amorphous Ni60Nb40 with one Nb atom replaced by Si (arithmetic mean over sites) was studied in PBEsol on r2SCAN geometries (remark: not checked against measurements; a learned potential made the glass; only 1 site gave a value; sites were chosen for an easy hop of the host's atom), where its vacancy exchange barrier with a neighboring Nb vacancy equals 0.23 eV.
Within PBEsol on r2SCAN geometries, amorphous NbN with one Nb atom replaced by La (arithmetic mean over sites) (remark: not checked against measurements; a learned potential made the glass; only 2 sites gave a value; sites were chosen for an easy hop of the host's atom) is found to have a vacancy exchange barrier with a neighboring Nb vacancy of 0.75 eV and a vacancy-assisted diffusion activation energy measured from the Nb self-diffusion value (difference of migration barriers, less the binding to the vacancy) of -1.64 eV.